DFT results

gaseous YBr2(NH2)⁻, doublet, anion of: amidodibromoyttrium by ωB97X-D3(BJ) -> Y(center)–Br(ligand) distance 2.678 Å, R_Y–N 2.149 Å, Br–Y–Br valence angle 119 °, θ(Br–Y–N) 109 °
gaseous YBr⁺, doublet, cation of: yttrium monobromide by ωB97X-D3(BJ) -> R_Y–Br 2.444 Å